Mn₂Ti₇ (#12)
functional: SevenNet-0 (machine-learned potential)
lowest optical-branch frequency at the BZ center (negative for an imaginary mode): 64.96 1/cm

AlCu₂Ti (#194)
functional: PET-OMAD-S (machine-learned potential)
lowest optical-branch frequency at the BZ center (negative for an imaginary mode): 106.3 1/cm